Computed values

With r2SCAN ΔSCF, we obtain for an N atom (bonded to 5 Ta at 2.07 to 2.34 Å; 2.3 Å from the defect's centre; 4.0 Å into the electrode from the electrode's other outer plane) at interstitial O (3.3 Å into the electrode from the electrode's outer plane) in a stack of amorphous Al2O3 sandwiched between TaN(001) electrodes with 4.8 additional O atoms/nm² (remark: atoms' shifts narrowly missed their lab check; one small model of the interface; the stack has a lower, rebuilt form; includes a wider rearrangement of the stack) a ΔBE (N 1s, same atom, with defect minus without) of -1.09 eV.

With r2SCAN ΔSCF, we obtain for a C–B defect pair (C_N–B_N) in h-boron nitride (P6_3/mmc, No. 194) (at the measured lattice, charge -1, atom: N with 3 B at 1.40 to 1.45 Å, 2.6 Å from the defect) (remark: such values missed their lab check) a N 1s BE shift vs. pristine crystal of -1.64 eV, an initial-state component of the nitrogen 1s XPS chemical shift, referenced to the defect-free host of -1.57 eV and a final-state term of the N 1s CLS (referenced to the defect-free bulk) of -0.07 eV.

With r2SCAN ΔSCF on r2SCAN+rVV10 geometries, we obtain for an N atom (in C6H18AlN3; bonded to 2 C and Al, and to Si of the surface) of reacted Al(NMe2)3 (turned into C6H18AlClN3 (with Cl from the slab, on Si)) on Si(100)-(2×1), with one Cl on each dimer atom (coverage 0.85 per nm²) (remark: not checked against measurements; other products may be lower) a N 1s BE shift referenced to N with 2 C and one Al as bonded neighbours in Al(NMe2)3 vapour of 1.13 eV, an initial-state part of the N 1s shift (relative to N bonded to 2 C and Al in gaseous Al(NMe2)3) of 3.08 eV and a final-state (screening) part of the N 1s shift (relative to N bonded to 2 C and Al in gaseous Al(NMe2)3) of -1.95 eV.

With r2SCAN ΔSCF on r2SCAN+rVV10 geometries, we obtain for an N atom (bonded to 2 C and Si, and to Al of the surface) of intact adsorbed SiH2(NEt2)2 on am-Al2O3 with a surface OH concentration of 7.2 per nm² (at a coverage of 0.45/nm²) (remark: not checked against measurements; one small patch, and a learned potential made the glass; the surface is metastable, as it has a lower form) a N 1s ΔEB vs. gas-phase BDEAS N bonded to 2 C and Si of 0.90 eV, an initial-state part of the N 1s shift (relative to N bonded to 2 C and Si in gaseous SiH2(NEt2)2) of 1.87 eV and a final-state (screening) part of the N 1s shift (relative to N bonded to 2 C and Si in gaseous SiH2(NEt2)2) of -0.97 eV.

Calculations on an N atom (in C9H17HfN2O3; bonded to 2 C and Hf; accepting an H bond from O; one of 2 alike) of the adsorbed product of the step O-Hf(C5H5)(NMe2)2* + O3 → O-Hf(C5H5)(NMe2)(NMeCH2-OOOH)* (earlier: HfCp(NMe2)3 binds at O-H and loses NMe2 as HNMe2) on silanol-terminated SiO2 (α-cristobalite, (101) face) with 4.9 single ≡Si–OH sites per nm² (at a coverage of 0.61/nm²) with PBEsol ΔSCF on r2SCAN+rVV10 geometries (remark: not checked against measurements; the product may have lower forms) yield a N 1s core-level shift (CLS) vs. N bonded to 2 C and Hf in gas-phase CpHf(NMe2)3, averaged over 3 such atoms of 0.75 eV.

Calculations on an N atom (in C4H13HfN2O; bonded to 2 C and Hf, and to Hf of the surface) of the adsorbed product of the step O-Hf(NMe2)3* + H2O → O-Hf(NMe2)2(OH)* + HNMe2 (earlier: Hf(NMe2)4 binds at O-H and loses NMe2 as HNMe2) on am-HfO2 with a surface OH concentration of 6.7 per nm² (at a coverage of 0.84/nm²) with HSE06 ΔSCF on r2SCAN+rVV10 geometries (remark: not checked against measurements; one small patch, and a learned potential made the glass; the product may have lower forms) yield a ΔEB(N 1s) vs. N bonded to 2 C and 1 Hf in Hf(NMe2)4(g) of -0.38 eV.

Calculations on an N atom (in C8H26N4Sn; bonded to H, 2 C and Sn; donating an H bond to O; N-C 1.46 Å, N-Sn 2.30 Å) of reacted Sn(NMe2)4 (turned into C8H26N4Sn (with H2 from the slab, on Ge)) on (100) surface of Si0.5Ge0.5 with each dimer capped by OH at silicon and H at germanium, the groups alternating sides along the row (at a coverage of 0.82/nm²) with PBEsol ΔSCF on r2SCAN+rVV10 geometries (remark: not checked against measurements; one random arrangement of the alloy; other products may be lower) yield a N 1s CLS w.r.t. N coordinated to 2 C and 1 Sn in a free Sn(NMe2)4 molecule of 0.34 eV.

Calculations on an N atom (in C5H16NSi, which has no bond to the surface; bonded to H, 2 C and Si; donating an H bond to O) of reacted SiMe3(NMe2) (turned into C5H16NSi (with H from the slab, with no bond to the surface)) on GaN(0001) with 0.75 ML OH and 0.25 ML H2O together capping every top Ga atom (at a coverage of 0.95/nm²) with HSE06 ΔSCF on r2SCAN+rVV10 geometries (remark: not checked against measurements; the slab has an unscreened polarization field; the surface is metastable, as it has a lower form; other products may be lower) yield a N 1s core-electron binding energy (CEBE) relative to that of N with 2 C and one Si as bonded neighbours in the free Me3SiNMe2 molecule of 2.60 eV.

With HSE06 ΔSCF, we obtain for an N atom (bonded to 3 Si at 1.73 to 1.85 Å; 2.6 Å from the defect's centre; 1.1 Å into the amorphous Si3N4 from the interface) at an O vacancy (charge 0; 0.4 Å into the amorphous SiO2 from the interface) in a stack of SiO2 film on Si3N4 (remark: atoms' shifts narrowly missed their lab check; one small model of the interface) a N 1s XPS peak shift toward higher binding energy from the average position inside the amorphous Si3N4 before the defect is introduced of 0.62 eV.

With r2SCAN ΔSCF on r2SCAN+rVV10 geometries, we obtain for an N atom (in C12H33HfN4; bonded to H, 2 C and Hf; donating an H bond to O) of reacted Hf(NEtMe)4 (turned into C12H33HfN4 (with H from the slab, on O)) on hydroxylated (111) surface of bixbyite-type In2O3 with a bridging OH coverage of 3.4 nm⁻² (at a coverage of 0.56/nm²) (remark: not checked against measurements; other products may be lower) a change in N 1s binding energy from its value for N bonded to 2 C and one Hf in tetrakis(ethylmethylamido)hafnium(IV) vapour of 1.31 eV, an initial-state term ΔE_init of the N 1s binding-energy shift from N with 2 C and one Hf as nearest neighbours in Hf(NEtMe)4 vapour of 1.80 eV and a N 1s BE shift due to core-hole screening, relative to N coordinated by 2 C and Hf in gas-phase TEMAH of -0.49 eV.

With r2SCAN ΔSCF on HSE06 geometries, we obtain for an N atom (bonded to 4 Ga at 1.94 to 2.06 Å; 2.3 Å from the defect's centre; 1.4 Å into the GaN from the interface at the Ga face (0001) of GaN) at interstitial H (charge -1; 2.7 Å into the GaN from the interface at the Ga face (0001) of GaN) in a stack of Al2O3 on GaN(0001) (remark: atoms' shifts narrowly missed their lab check; one small model of the interface; the glass has partly ordered) a ΔBE (N 1s, same atom, with defect minus without) of -0.67 eV.

With PBEsol ΔSCF on r2SCAN+rVV10 geometries, we obtain for an N atom (bonded to 2 C and Ta, and to Ga of the surface) of intact adsorbed Ta(NMe2)5 on clean GaAs(110) surface (at a coverage of 0.74/nm²) (remark: not checked against measurements) a ΔBE(N 1s) referenced to N with 2 C neighbors and one Ta neighbor in gaseous Ta(NMe2)5, 5-atom average of 0.23 eV.

Calculations on an N atom (bonded to 1 Si at 1.68 Å and 3 Ga at 1.98 to 2.04 Å; bonded to the added Si; 1.5 Å into the GaN from the interface at the Ga face (0001) of GaN) at a Ga dangling bond (backed by three N) with Si in place of the Ga (charge +2; 1.3 Å into the GaN from the interface at the Ga face (0001) of GaN) in a stack of GaN/SiO2 heterostructure formed on the polar surfaces of GaN with PBEsol ΔSCF on HSE06 geometries (remark: atoms' shifts narrowly missed their lab check; one small model of the interface) yield a ΔEB(N 1s) with respect to the mean EB inside the GaN without the defect of 1.37 eV, an initial-state contribution to the N 1s core-level shift relative to the mean line position inside defect-free GaN of 1.12 eV and a ΔEB(N 1s), final-state component, referred to the average line inside the GaN in the defect-free structure of 0.25 eV.

Calculations on an N atom (in C8H21N2Si; bonded to H, C and Si, and to Cu of the surface) of reacted SiH2(NHtBu)2 (split into C8H21N2Si (on Cu and O) and OH (with O from the slab, with no bond to the surface)) on clean Cu2O(111) surface (at a coverage of 0.81/nm²) with PBEsol ΔSCF on r2SCAN+rVV10 geometries (remark: not checked against measurements; another termination may be more stable; the surface is metastable, as it has a lower form; includes a rearrangement of the slab; other products may be lower) yield a core-level N 1s binding-energy shift (relative to N bonded to H, C and Si in gaseous SiH2(NHtBu)2) of 0.93 eV.

Calculations on an N atom (bonded to 2 C and Hf) of intact adsorbed Hf(NEt2)4 on clean Ru(0001) surface (at a coverage of 0.63/nm²) with r2SCAN ΔSCF on r2SCAN+rVV10 geometries (remark: not checked against measurements; the hole is probably overscreened in this small cell; a charge-transfer final state, so the main line may lie higher) yield a core-level N 1s binding-energy shift (relative to N bonded to 2 C and Hf in gaseous Hf(NEt2)4, after adding the adsorbate-free surface's work function) of 0.30 eV and a final-state (screening) part of the N 1s shift (relative to N bonded to 2 C and Hf in gaseous Hf(NEt2)4, after adding the adsorbate-free surface's work function) of -1.52 eV.

With PBEsol ΔSCF on r2SCAN+rVV10 geometries, we obtain for an N atom (bonded to H, N and C) of intact adsorbed benzotriazole on hydroxylated anatase TiO2(001) at a terminal OH coverage of 4.7 nm⁻² (at a coverage of 0.78/nm²) (remark: not checked against measurements; the real surface's full reconstruction is left out) a core-level N 1s binding-energy shift (relative to N bonded to H, C and N in gaseous benzotriazole) of -0.23 eV.